Simulation summary

InHfCu2 (Fm-3m, #225) by r²SCAN → density 10.91 g/cm³, energy above competing phases -9 meV/atom, cohesive energy 4.35 eV/atom, states at Fermi level 0.30 per eV per atom
pyrochlore bismuth tin oxide (Fd-3m, #227) by r²SCAN → density 8.50 g/cm³, energy above competing phases 22 meV/atom, cohesive energy 4.43 eV/atom
TaNiO4 (I41md, #109) by r²SCAN → density 7.93 g/cm³, energy above competing phases 55 meV/atom, cohesive energy 6.19 eV/atom
Lu2Se (P63/mmc, #194) by r²SCAN → density 9.28 g/cm³, energy above competing phases 31 meV/atom, cohesive energy 4.90 eV/atom, states at Fermi level 0.62 per eV per atom
AlCo4Mn3 (I4/mmm, #139) by r²SCAN → density 7.80 g/cm³, energy above competing phases 44 meV/atom, cohesive energy 4.24 eV/atom, states at Fermi level 0.51 per eV per atom
alpha-tungsten monoboride by r²SCAN → density 15.63 g/cm³, energy above competing phases -62 meV/atom, cohesive energy 7.46 eV/atom, states at Fermi level 0.28 per eV per atom [expt.: density = 16 g/cm³ (δ, tetragonal), cohesive energy = 7.73 eV per atom (tetragonal, atomization energy from thermochemical data at 298 K)]
magnesium metaborate (Pbcn, #60) by r²SCAN → density 2.69 g/cm³, energy above competing phases 69 meV/atom, cohesive energy 6.33 eV/atom
monoclinic double perovskite strontium yttrium niobate by r²SCAN → density 5.34 g/cm³, energy above competing phases -34 meV/atom, cohesive energy 6.51 eV/atom
In3AuO6 (P-1, #2) by r²SCAN → density 8.56 g/cm³, energy above competing phases 31 meV/atom, cohesive energy 4.17 eV/atom
sodium bismuth tetrafluoride (P4/mmm, #123) by r²SCAN → density 6.01 g/cm³, energy above competing phases 15 meV/atom, cohesive energy 3.89 eV/atom
MoTiP (P-62m, #189) by r²SCAN → density 6.78 g/cm³, energy above competing phases -117 meV/atom, cohesive energy 5.56 eV/atom, states at Fermi level 0.34 per eV per atom
Mg2ZnSe2S (Cmc21) by r²SCAN → density 3.53 g/cm³, energy above competing phases 30 meV/atom, cohesive energy 3.45 eV/atom
AlTi7 (P-6m2, #187) by r²SCAN → density 4.42 g/cm³, energy above competing phases 42 meV/atom, cohesive energy 4.65 eV/atom, states at Fermi level 0.79 per eV per atom
Cu3Ni4Si (I4/mmm, #139) by r²SCAN → density 8.72 g/cm³, energy above competing phases 53 meV/atom, cohesive energy 4.54 eV/atom, states at Fermi level 0.39 per eV per atom
ordered InSb0.125As0.875 (F-43m, #216) by r2SCAN+rVV10 → density 5.62 g/cm³, energy above competing phases 12 meV/atom, cohesive energy 3.17 eV/atom, states at Fermi level 0.00 per eV per atom
Sn3Sr2Li2 (Cmcm, #63) by r²SCAN → density 4.57 g/cm³, energy above competing phases 28 meV/atom, cohesive energy 2.97 eV/atom, states at Fermi level 0.45 per eV per atom